{"formula": "isolated system of one neutral chromium atom and one neutral hafnium atom", "case": "lowest electronic state obtained, classical binary collision, repulsive part of the potential only, hafnium on chromium at rest, incident energy in the lab frame", "xc": "scalar-relativistic r2SCAN", "remark": "not checked against measurements", "nuclear stopping cross section (at 443 eV) [eV Å²]": 591, "nuclear stopping cross section (at 1330 eV) [eV Å²]": 1170, "nuclear stopping cross section (at 4433 eV) [eV Å²]": 2290, "nuclear stopping cross section (at 13298 eV) [eV Å²]": 3750}
{"formula": "isolated system of one neutral xenon atom and one neutral tantalum atom", "case": "lowest electronic state obtained, classical binary collision, repulsive part of the potential only, tantalum on xenon at rest, incident energy in the lab frame", "xc": "scalar-relativistic r2SCAN", "remark": "not checked against measurements", "nuclear stopping cross section (at 238 eV) [eV Å²]": 696, "nuclear stopping cross section (at 713 eV) [eV Å²]": 1320, "nuclear stopping cross section (at 2378 eV) [eV Å²]": 2470, "nuclear stopping cross section (at 7135 eV) [eV Å²]": 4160}
{"formula": "isolated system of one neutral titanium atom and one neutral niobium atom", "case": "lowest electronic state obtained, classical binary collision, repulsive part of the potential only, titanium on niobium at rest, incident energy in the lab frame", "xc": "scalar-relativistic r2SCAN", "remark": "not checked against measurements", "nuclear stopping cross section (at 152 eV) [eV Å²]": 254, "nuclear stopping cross section (at 455 eV) [eV Å²]": 488, "nuclear stopping cross section (at 1515 eV) [eV Å²]": 896, "nuclear stopping cross section (at 4546 eV) [eV Å²]": 1340}
{"formula": "isolated system of one neutral yttrium atom and one neutral hafnium atom", "case": "lowest electronic state obtained, classical binary collision, repulsive part of the potential only, yttrium on hafnium at rest, incident energy in the lab frame", "xc": "scalar-relativistic r2SCAN", "remark": "not checked against measurements", "nuclear stopping cross section (at 150 eV) [eV Å²]": 331, "nuclear stopping cross section (at 449 eV) [eV Å²]": 641, "nuclear stopping cross section (at 1498 eV) [eV Å²]": 1220, "nuclear stopping cross section (at 4494 eV) [eV Å²]": 2030}
{"formula": "isolated system of one neutral hydrogen atom and one neutral bismuth atom", "case": "lowest electronic state obtained, classical binary collision, repulsive part of the potential only, hydrogen on bismuth at rest, incident energy in the lab frame", "xc": "scalar-relativistic r2SCAN", "remark": "not checked against measurements", "nuclear stopping cross section (at 100 eV) [eV Å²]": 1.28, "nuclear stopping cross section (at 301 eV) [eV Å²]": 1.87, "nuclear stopping cross section (at 1005 eV) [eV Å²]": 2.40, "nuclear stopping cross section (at 3014 eV) [eV Å²]": 2.61}
{"formula": "isolated system of one neutral germanium atom and one neutral hafnium atom", "case": "lowest electronic state obtained, classical binary collision, repulsive part of the potential only, germanium on hafnium at rest, incident energy in the lab frame", "xc": "scalar-relativistic r2SCAN", "remark": "not checked against measurements", "nuclear stopping cross section (at 141 eV) [eV Å²]": 263, "nuclear stopping cross section (at 422 eV) [eV Å²]": 505, "nuclear stopping cross section (at 1407 eV) [eV Å²]": 954, "nuclear stopping cross section (at 4221 eV) [eV Å²]": 1610}
{"formula": "isolated system of one neutral zinc atom and one neutral tellurium atom", "case": "lowest electronic state obtained, classical binary collision, repulsive part of the potential only, zinc on tellurium at rest, incident energy in the lab frame", "xc": "scalar-relativistic r2SCAN", "remark": "not checked against measurements", "nuclear stopping cross section (at 151 eV) [eV Å²]": 298, "nuclear stopping cross section (at 454 eV) [eV Å²]": 579, "nuclear stopping cross section (at 1512 eV) [eV Å²]": 1080, "nuclear stopping cross section (at 4537 eV) [eV Å²]": 1710}
{"formula": "isolated system of one neutral tungsten atom and one neutral osmium atom", "case": "lowest electronic state obtained, classical binary collision, repulsive part of the potential only, tungsten on osmium at rest, incident energy in the lab frame", "xc": "scalar-relativistic r2SCAN", "remark": "not checked against measurements", "nuclear stopping cross section (at 197 eV) [eV Å²]": 494, "nuclear stopping cross section (at 590 eV) [eV Å²]": 1030, "nuclear stopping cross section (at 1966 eV) [eV Å²]": 2110, "nuclear stopping cross section (at 5899 eV) [eV Å²]": 3770}
{"formula": "isolated system of one neutral magnesium atom and one neutral mercury atom", "case": "lowest electronic state obtained, classical binary collision, repulsive part of the potential only, magnesium on mercury at rest, incident energy in the lab frame", "xc": "scalar-relativistic r2SCAN", "remark": "not checked against measurements", "nuclear stopping cross section (at 112 eV) [eV Å²]": 87.5, "nuclear stopping cross section (at 336 eV) [eV Å²]": 158, "nuclear stopping cross section (at 1121 eV) [eV Å²]": 270, "nuclear stopping cross section (at 3363 eV) [eV Å²]": 404}
{"formula": "an isolated pair of neutral La and Ir atoms", "case": "lowest electronic state found, classical scattering by the repulsive part of the potential, La striking Ir at rest, by laboratory energy", "xc": "scalar-relativistic r2SCAN", "remark": "not checked against measurements", "nuclear stopping cross section (at 172 eV) [eV Å²]": 448, "nuclear stopping cross section (at 517 eV) [eV Å²]": 934, "nuclear stopping cross section (at 1723 eV) [eV Å²]": 1870, "nuclear stopping cross section (at 5168 eV) [eV Å²]": 3190}
{"formula": "isolated system of one neutral fluorine atom and one neutral magnesium atom", "case": "lowest electronic state obtained, classical binary collision, repulsive part of the potential only, fluorine on magnesium at rest, incident energy in the lab frame", "xc": "scalar-relativistic r2SCAN", "remark": "not checked against measurements", "nuclear stopping cross section (at 178 eV) [eV Å²]": 184, "nuclear stopping cross section (at 534 eV) [eV Å²]": 268, "nuclear stopping cross section (at 1782 eV) [eV Å²]": 378, "nuclear stopping cross section (at 5345 eV) [eV Å²]": 445}
{"formula": "isolated system of one neutral hydrogen atom and one neutral zirconium atom", "case": "lowest electronic state obtained, classical binary collision, repulsive part of the potential only, zirconium on hydrogen at rest, incident energy in the lab frame", "xc": "scalar-relativistic r2SCAN", "remark": "not checked against measurements", "nuclear stopping cross section (at 9150 eV) [eV Å²]": 219, "nuclear stopping cross section (at 27450 eV) [eV Å²]": 297, "nuclear stopping cross section (at 91500 eV) [eV Å²]": 325, "nuclear stopping cross section (at 274500 eV) [eV Å²]": 308}
{"formula": "isolated system of one neutral carbon atom and one neutral phosphorus atom", "case": "lowest electronic state obtained, classical binary collision, repulsive part of the potential only, phosphorus on carbon at rest, incident energy in the lab frame", "xc": "scalar-relativistic r2SCAN", "remark": "not checked against measurements", "nuclear stopping cross section (at 358 eV) [eV Å²]": 276, "nuclear stopping cross section (at 1074 eV) [eV Å²]": 411, "nuclear stopping cross section (at 3579 eV) [eV Å²]": 564, "nuclear stopping cross section (at 10736 eV) [eV Å²]": 625}
{"formula": "isolated system of one neutral chlorine atom and one neutral xenon atom", "case": "lowest electronic state obtained, classical binary collision, repulsive part of the potential only, chlorine on xenon at rest, incident energy in the lab frame", "xc": "scalar-relativistic r2SCAN", "remark": "not checked against measurements", "nuclear stopping cross section (at 127 eV) [eV Å²]": 209, "nuclear stopping cross section (at 381 eV) [eV Å²]": 368, "nuclear stopping cross section (at 1270 eV) [eV Å²]": 601, "nuclear stopping cross section (at 3810 eV) [eV Å²]": 863}
{"formula": "isolated system of one neutral copper atom and one neutral osmium atom", "case": "lowest electronic state obtained, classical binary collision, repulsive part of the potential only, osmium on copper at rest, incident energy in the lab frame", "xc": "scalar-relativistic r2SCAN", "remark": "not checked against measurements", "nuclear stopping cross section (at 399 eV) [eV Å²]": 632, "nuclear stopping cross section (at 1198 eV) [eV Å²]": 1240, "nuclear stopping cross section (at 3994 eV) [eV Å²]": 2400, "nuclear stopping cross section (at 11981 eV) [eV Å²]": 4080}
{"formula": "isolated system of one neutral iron atom and one neutral bromine atom", "case": "lowest electronic state obtained, classical binary collision, repulsive part of the potential only, iron on bromine at rest, incident energy in the lab frame", "xc": "scalar-relativistic r2SCAN", "remark": "not checked against measurements", "nuclear stopping cross section (at 170 eV) [eV Å²]": 308, "nuclear stopping cross section (at 510 eV) [eV Å²]": 581, "nuclear stopping cross section (at 1699 eV) [eV Å²]": 1040, "nuclear stopping cross section (at 5097 eV) [eV Å²]": 1570}
{"formula": "isolated system of one neutral sulfur atom and one neutral cadmium atom", "case": "lowest electronic state obtained, classical binary collision, repulsive part of the potential only, cadmium on sulfur at rest, incident energy in the lab frame", "xc": "scalar-relativistic r2SCAN", "remark": "not checked against measurements", "nuclear stopping cross section (at 451 eV) [eV Å²]": 600, "nuclear stopping cross section (at 1352 eV) [eV Å²]": 1110, "nuclear stopping cross section (at 4506 eV) [eV Å²]": 1980, "nuclear stopping cross section (at 13519 eV) [eV Å²]": 2870}
{"formula": "isolated system of one neutral mercury atom and one neutral thallium atom", "case": "lowest electronic state obtained, classical binary collision, repulsive part of the potential only, mercury on thallium at rest, incident energy in the lab frame", "xc": "scalar-relativistic r2SCAN", "remark": "not checked against measurements", "nuclear stopping cross section (at 198 eV) [eV Å²]": 624, "nuclear stopping cross section (at 594 eV) [eV Å²]": 1240, "nuclear stopping cross section (at 1981 eV) [eV Å²]": 2430, "nuclear stopping cross section (at 5944 eV) [eV Å²]": 4200}
{"formula": "isolated system of one neutral vanadium atom and one neutral gold atom", "case": "lowest electronic state obtained, classical binary collision, repulsive part of the potential only, gold on vanadium at rest, incident energy in the lab frame", "xc": "scalar-relativistic r2SCAN", "remark": "not checked against measurements", "nuclear stopping cross section (at 487 eV) [eV Å²]": 687, "nuclear stopping cross section (at 1460 eV) [eV Å²]": 1320, "nuclear stopping cross section (at 4867 eV) [eV Å²]": 2510, "nuclear stopping cross section (at 14600 eV) [eV Å²]": 4080}
{"formula": "isolated system of one neutral hafnium atom and one neutral tungsten atom", "case": "lowest electronic state obtained, classical binary collision, repulsive part of the potential only, hafnium on tungsten at rest, incident energy in the lab frame", "xc": "scalar-relativistic r2SCAN", "remark": "not checked against measurements", "nuclear stopping cross section (at 197 eV) [eV Å²]": 485, "nuclear stopping cross section (at 591 eV) [eV Å²]": 1000, "nuclear stopping cross section (at 1971 eV) [eV Å²]": 2050, "nuclear stopping cross section (at 5913 eV) [eV Å²]": 3680}
{"formula": "isolated system of one neutral cobalt atom and one neutral hafnium atom", "case": "lowest electronic state obtained, classical binary collision, repulsive part of the potential only, cobalt on hafnium at rest, incident energy in the lab frame", "xc": "scalar-relativistic r2SCAN", "remark": "not checked against measurements", "nuclear stopping cross section (at 133 eV) [eV Å²]": 190, "nuclear stopping cross section (at 399 eV) [eV Å²]": 381, "nuclear stopping cross section (at 1330 eV) [eV Å²]": 755, "nuclear stopping cross section (at 3991 eV) [eV Å²]": 1270}
{"formula": "isolated system of one neutral manganese atom and one neutral nickel atom", "case": "lowest electronic state obtained, classical binary collision, repulsive part of the potential only, nickel on manganese at rest, incident energy in the lab frame", "xc": "scalar-relativistic r2SCAN", "remark": "not checked against measurements", "nuclear stopping cross section (at 207 eV) [eV Å²]": 317, "nuclear stopping cross section (at 621 eV) [eV Å²]": 591, "nuclear stopping cross section (at 2068 eV) [eV Å²]": 1070, "nuclear stopping cross section (at 6205 eV) [eV Å²]": 1710}
{"formula": "isolated system of one neutral rubidium atom and one neutral tantalum atom", "case": "lowest electronic state obtained, classical binary collision, repulsive part of the potential only, tantalum on rubidium at rest, incident energy in the lab frame", "xc": "scalar-relativistic r2SCAN", "remark": "not checked against measurements", "nuclear stopping cross section (at 312 eV) [eV Å²]": 696, "nuclear stopping cross section (at 935 eV) [eV Å²]": 1320, "nuclear stopping cross section (at 3117 eV) [eV Å²]": 2460, "nuclear stopping cross section (at 9351 eV) [eV Å²]": 4080}
{"formula": "isolated system of one neutral helium atom and one neutral thallium atom", "case": "lowest electronic state obtained, classical binary collision, repulsive part of the potential only, thallium on helium at rest, incident energy in the lab frame", "xc": "scalar-relativistic r2SCAN", "remark": "not checked against measurements", "nuclear stopping cross section (at 5206 eV) [eV Å²]": 378, "nuclear stopping cross section (at 15619 eV) [eV Å²]": 579, "nuclear stopping cross section (at 52062 eV) [eV Å²]": 828, "nuclear stopping cross section (at 156185 eV) [eV Å²]": 987}
{"formula": "isolated system of one neutral aluminum atom and one neutral antimony atom", "case": "lowest electronic state obtained, classical binary collision, repulsive part of the potential only, antimony on aluminum at rest, incident energy in the lab frame", "xc": "scalar-relativistic r2SCAN", "remark": "not checked against measurements", "nuclear stopping cross section (at 551 eV) [eV Å²]": 633, "nuclear stopping cross section (at 1654 eV) [eV Å²]": 1140, "nuclear stopping cross section (at 5513 eV) [eV Å²]": 1960}
{"formula": "isolated system of one neutral zinc atom and one neutral lanthanum atom", "case": "lowest electronic state obtained, classical binary collision, repulsive part of the potential only, zinc on lanthanum at rest, incident energy in the lab frame", "xc": "scalar-relativistic r2SCAN", "remark": "not checked against measurements", "nuclear stopping cross section (at 147 eV) [eV Å²]": 294, "nuclear stopping cross section (at 441 eV) [eV Å²]": 550, "nuclear stopping cross section (at 1471 eV) [eV Å²]": 1040, "nuclear stopping cross section (at 4412 eV) [eV Å²]": 1660}
{"formula": "an isolated pair of neutral W and Pt atoms", "case": "lowest electronic state found, classical scattering by the repulsive part of the potential, W striking Pt at rest, by laboratory energy", "xc": "scalar-relativistic r2SCAN", "remark": "not checked against measurements", "nuclear stopping cross section (at 194 eV) [eV Å²]": 509, "nuclear stopping cross section (at 583 eV) [eV Å²]": 1050, "nuclear stopping cross section (at 1942 eV) [eV Å²]": 2130, "nuclear stopping cross section (at 5827 eV) [eV Å²]": 3780}
{"formula": "an isolated pair of neutral Ti and Pb atoms", "case": "lowest electronic state found, classical scattering by the repulsive part of the potential, Ti striking Pb at rest, by laboratory energy", "xc": "scalar-relativistic r2SCAN", "remark": "not checked against measurements", "nuclear stopping cross section (at 123 eV) [eV Å²]": 186, "nuclear stopping cross section (at 369 eV) [eV Å²]": 341, "nuclear stopping cross section (at 1231 eV) [eV Å²]": 613, "nuclear stopping cross section (at 3693 eV) [eV Å²]": 979}
{"formula": "isolated system of one neutral calcium atom and one neutral strontium atom", "case": "lowest electronic state obtained, classical binary collision, repulsive part of the potential only, calcium on strontium at rest, incident energy in the lab frame", "xc": "scalar-relativistic r2SCAN", "remark": "not checked against measurements", "nuclear stopping cross section (at 146 eV) [eV Å²]": 279, "nuclear stopping cross section (at 437 eV) [eV Å²]": 484, "nuclear stopping cross section (at 1457 eV) [eV Å²]": 791, "nuclear stopping cross section (at 4372 eV) [eV Å²]": 1140}
{"formula": "an isolated pair of neutral C and Kr atoms", "case": "lowest electronic state found, classical scattering by the repulsive part of the potential, C striking Kr at rest, by laboratory energy", "xc": "scalar-relativistic r2SCAN", "remark": "not checked against measurements", "nuclear stopping cross section (at 114 eV) [eV Å²]": 64.7, "nuclear stopping cross section (at 343 eV) [eV Å²]": 107, "nuclear stopping cross section (at 1143 eV) [eV Å²]": 158, "nuclear stopping cross section (at 3430 eV) [eV Å²]": 201}
{"formula": "isolated system of one neutral titanium atom and one neutral bromine atom", "case": "lowest electronic state obtained, classical binary collision, repulsive part of the potential only, bromine on titanium at rest, incident energy in the lab frame", "xc": "scalar-relativistic r2SCAN", "remark": "not checked against measurements", "nuclear stopping cross section (at 267 eV) [eV Å²]": 504, "nuclear stopping cross section (at 801 eV) [eV Å²]": 911, "nuclear stopping cross section (at 2669 eV) [eV Å²]": 1510, "nuclear stopping cross section (at 8008 eV) [eV Å²]": 2230}
{"formula": "isolated system of one neutral phosphorus atom and one neutral iron atom", "case": "lowest electronic state obtained, classical binary collision, repulsive part of the potential only, iron on phosphorus at rest, incident energy in the lab frame", "xc": "scalar-relativistic r2SCAN", "remark": "not checked against measurements", "nuclear stopping cross section (at 280 eV) [eV Å²]": 371, "nuclear stopping cross section (at 841 eV) [eV Å²]": 680, "nuclear stopping cross section (at 2803 eV) [eV Å²]": 1120, "nuclear stopping cross section (at 8409 eV) [eV Å²]": 1550}